Calculated properties

HfTe2S6 (C2/m) by r2SCAN+rVV10 -> band gap pressure coefficient -29.6 meV/GPa, computed hydrostatic deformation potential of the gap (dE_g/dlnV) 0.77 eV, computed change in the smallest direct energy gap per unit volumetric strain 0.65 eV, bulk modulus under hydrostatic loading 25.8 GPa
tetragonal NiPtSc2 (P4/mmm) by r2SCAN meta-GGA -> ħω_p (intraband, unscreened) 6.63 eV, minimum Drude plasma frequency over polarization directions 6.46 eV, lowest plasmon energy 12.81 eV, Q_LSP (−ε′/ε″) at 633 nm 0.51, solar absorptivity of the opaque material 38 %, T_vis of a 10 nm film 50 %
monoclinic CGe2Pu2Tc2 (C2/m) by r2SCAN meta-GGA -> average Bader volume per Pu atom 20.7 Å³, average Bader volume per Tc atom 17.4 Å³, average Bader volume per Ge atom 19.5 Å³, average Bader volume per C atom 11.9 Å³
monoclinic Cd2MgO6Os (P2_1/c) by r2SCAN meta-GGA -> ΔE_f -1.56 eV per atom
tetragonal Co4Ti5V (P4/mmm) by r2SCAN meta-GGA -> magnetic moment on the vanadium atom -1.38 μB
SrZrNbIr2 (I-4m2) by r2SCAN meta-GGA -> intraband plasma frequency 3.04 eV, square root of the mean-square Fermi velocity 3.79 ×10⁵ m/s, ρλ 21.1 ×10⁻¹⁶ Ω m², lowest free-carrier plasma energy 3.00 eV, maximum Drude plasma frequency 3.12 eV, best-axis ρλ 18.0 ×10⁻¹⁶ Ω m²
Cs3LiU2Te6 (C2/m) by r2SCAN+rVV10 -> volume magnetization μ_0M 0.099 T, Fermi-level spin polarization 100 %
orthorhombic AgMnS4Zr (Imma) by r2SCAN meta-GGA -> B/G 3.21, longitudinal speed of sound 4.78 km s⁻¹, v_t 2.24 km s⁻¹, average sound velocity 2.52 km s⁻¹, Debye temperature T_D 272 K, minimum lattice thermal conductivity κ_min 0.68 W/mK
monoclinic C4H14ClErO9 (C2/c) by r2SCAN+rVV10 -> ΔE_f -1.20 eV per atom
orthorhombic Cu10Ni2Y (Fmmm) by r2SCAN meta-GGA -> N_4d(E_F) of Y in states/(eV·Y atom) 0.74, N_3d(E_F) of Ni in states/(eV·Ni atom) 0.82, N_3d(E_F) of Cu in states/(eV·Cu atom) 0.13
monoclinic Mg5Ga2 (pentamagnesium digallide) (C2/c) by r2SCAN meta-GGA -> 450 nm reflectance 76 %, 550 nm reflectance 75 %, 633 nm reflectance 72 %, 650 nm reflectance 72 %
hexagonal As3Sc10Sn3 (P-62m) by r2SCAN meta-GGA -> volume 21.4 Å^3/atom
triclinic KRbSSe2Sn (P-1) by r2SCAN+rVV10 -> size of the K NMR quadrupolar coupling C_Q 1.09 MHz, highest ν_NQR(K) 0.556 MHz, principal EFG component V_zz at the Sn site -13.1 ×10²¹ V/m², (V_xx − V_yy)/V_zz at the Sn site 1, principal EFG component V_zz at the S site 15.9 ×10²¹ V/m², (V_xx − V_yy)/V_zz at the S site 0.10
tetragonal (NH4)3KCu2Cl8·4H2O (P-4) by r2SCAN+U+rVV10 -> occupation n_2p per N atom 4.2, occupied N 2p band center relative to the valence band maximum -7.59 eV, occupation n_1s per H atom 0.4, occupied H 1s band center relative to the valence band maximum -7.65 eV, occupation n_3p per Cl atom 5.7, occupied Cl 3p band center relative to the valence band maximum -1.30 eV
tetragonal La2LuSi2 (P4/mbm) by r2SCAN meta-GGA -> average Bader volume per La atom 24.9 Å³, average Bader volume per Lu atom 23.8 Å³, average Bader volume per Si atom 29.1 Å³
Ba2Cu2FeF12 (P-1) by r2SCAN+U -> computed band gap 0.12 eV